* CH₃NH(a) → CH₃(a) + NH(a), θ-CuAl₂(001), Al termination: harmonic transition-state theory on r2SCAN+rVV10//rev-vdW-DF2 (remark: the same calculation in rev-vdW-DF2 missed its lab check on barriers) log10 of the forward rate coefficient in s⁻¹ at 200 °C -5.6, log10 of the forward rate coefficient in s⁻¹ at 300 °C -2.2, log10 of the forward rate coefficient in s⁻¹ at 400 °C 0.3, base-10 logarithm of the per-site reverse rate constant in s⁻¹ at 300 °C and unit coverages -11.2
* reaction RhCl(PF₃)₂* + Zn* → Rh(PF₃)₂* + ZnCl* on the Rh(111) surface: harmonic transition-state theory on r2SCAN+rVV10//rev-vdW-DF2 (remark: the same calculation in rev-vdW-DF2 missed its lab check on barriers; the saddle is only one stage's, and another may be higher; DFT didn't follow the whole path; the slab's lower magnetic state isn't used) base-10 logarithm of the per-site forward rate constant in s⁻¹ at 200 °C and unit coverages 10.7, base-10 logarithm of the per-site forward rate constant in s⁻¹ at 300 °C and unit coverages 11.1, base-10 logarithm of the per-site forward rate constant in s⁻¹ at 400 °C and unit coverages 11.3, base-10 logarithm of the per-site reverse rate constant in s⁻¹ at 300 °C and unit coverages 11.9
* Ru(CH₂CHCHCH₂)(CO)₃* dissociation to Ru(CH₂CHCHCH)(CO)₃* + H* at the (0001) surface of ruthenium: harmonic transition-state theory on RPBE//rev-vdW-DF2 log10 of the forward rate coefficient in s⁻¹ at 200 °C 10.8, log10 of the forward rate coefficient in s⁻¹ at 300 °C 11.3, log10 of the forward rate coefficient in s⁻¹ at 400 °C 11.6, base-10 logarithm of the per-site reverse rate constant in s⁻¹ at 300 °C and unit coverages 7.7, log10 of the probability of reaction per surface impingement from the gas at 300 °C 0.0
* CF₂O* dissociation to CFO* + F* at the (110) surface of tungsten: harmonic transition-state theory on optB88-vdW//rev-vdW-DF2 (remark: the same calculation in rev-vdW-DF2 missed its lab check on barriers; the saddle is mainly another motion than the bond's breaking) log10 of the forward rate coefficient in s⁻¹ at 200 °C 10.0, log10 of the forward rate coefficient in s⁻¹ at 300 °C 10.4, log10 of the forward rate coefficient in s⁻¹ at 400 °C 10.6, base-10 logarithm of the per-site reverse rate constant in s⁻¹ at 300 °C and unit coverages -6.7, log10 of the probability of reaction per surface impingement from the gas at 300 °C 0.0
* *Mo(NH)F₄ → *Mo(HF)NF₃ on β-Mo₂N(001) (Mo/N termination): harmonic transition-state theory on r2SCAN+rVV10//rev-vdW-DF2 (remark: the same calculation in rev-vdW-DF2 missed its lab check on barriers) log10 of the forward rate coefficient in s⁻¹ at 200 °C 1.2, log10 of the forward rate coefficient in s⁻¹ at 300 °C 3.3, log10 of the forward rate coefficient in s⁻¹ at 400 °C 4.8, 300 °C reverse rate constant, log10(k/s⁻¹) 12.4
* the reaction MoOCl4* → MoOCl3* + Cl* on Si-terminated Mo3Si(110): harmonic transition-state theory on optB88-vdW//rev-vdW-DF2 (remark: the same calculation in rev-vdW-DF2 missed its lab check on barriers) log10 of the forward rate coefficient in s⁻¹ at 200 °C 12.0, log10 of the forward rate coefficient in s⁻¹ at 300 °C 12.1, log10 of the forward rate coefficient in s⁻¹ at 400 °C 12.2, base-10 logarithm of the per-site reverse rate constant in s⁻¹ at 300 °C and unit coverages 8.5, log10 of the probability of reaction per surface impingement from the gas at 300 °C 0.0
* reaction Al(CH3CH(CH3)O)(N(CH3)2)2* → Al(N(CH3)2)2* + CH3CH(CH3)O* on Al-terminated Al3Ti(110): harmonic transition-state theory on optB88-vdW//rev-vdW-DF2 (remark: the same calculation in rev-vdW-DF2 missed its lab check on barriers) log10 of the forward rate coefficient in s⁻¹ at 200 °C 6.2, log10 of the forward rate coefficient in s⁻¹ at 300 °C 7.4, log10 of the forward rate coefficient in s⁻¹ at 400 °C 8.3, base-10 logarithm of the per-site reverse rate constant in s⁻¹ at 300 °C and unit coverages 6.4, log10 of the probability of reaction per surface impingement from the gas at 300 °C 0.0
* reaction Al(CH3CH(CH2)CH3)2(CH3O)* → Al(CH3CH(CH2)CH3)(CH3O)* + CH3CH(CH2)CH3* on Al-terminated Al3Ta(110): harmonic transition-state theory on r2SCAN+rVV10//rev-vdW-DF2 (remark: the same calculation in rev-vdW-DF2 missed its lab check on barriers; a bond is so stretched that an adsorbate may be little more than its pieces; the path may not begin at the reactant's pose) log10 of the forward rate coefficient in s⁻¹ at 200 °C 10.2, log10 of the forward rate coefficient in s⁻¹ at 300 °C 10.5, log10 of the forward rate coefficient in s⁻¹ at 400 °C 10.7